With r2SCAN on r2SCAN+rVV10 geometries, we obtain for a surface Pt atom (bonded to 9 Pt, and to C of the adsorbate; 0.2 Å above the adsorbate-free surface's top heavy atom; one of 3 alike) beside the adsorbed product of the step Ru(dmbd)(CO)3 → C9H9O3Ru* + H* (Ru(dmbd)(CO)3 dissociates at a C-H bond of one of the diene's methyls; dmbd = 2,3-dimethylbutadiene) on bare (111)-oriented platinum surface (adsorbed at a surface density of 0.94 × 10¹⁴ per cm²) (remark: the program warned about the relaxation's electronic state; the product may have lower forms) a Pt Bader charge (ground state) of 0.03 e, an atoms-in-molecules (AIM) charge on Pt with the core vacancy present and its charge counted of 0.08 e and an initial-state Pt 4f7/2 CLS range over like atoms (max − min) of 0.27 eV.